Formula & System & Theory & Shortest Mo-Mo internuclear distance in the cluster [Å] & d$_{min}$(O_surf) [Å] & Bader charge transfer from the cluster to the support (positive when the cluster loses electrons) [e] & Total Hirshfeld spin moment of the cluster [Bohr magnetons] & Cluster/support interaction energy with the isolated cluster kept at its adsorbed geometry (positive for attraction) [eV] \\
\hline
a 2-atom Mo cluster on bare monoclinic ZrO2(-111) & lowest flat-lying form & r2SCAN+rVV10 & 2.03 & 2.11 & 0.47 & 0.0 & 2.78 \\